According to r²SCAN+rVV10, ordered Hf0.5Zr0.25Ti0.25N (11-20) in R-3m, #166 (thickness t = 6.3 Å) (remark: doubtful) has a density of electronic states g(E) within roughly 0.2 eV on either side of the Fermi level of 0.511 states/eV per atom.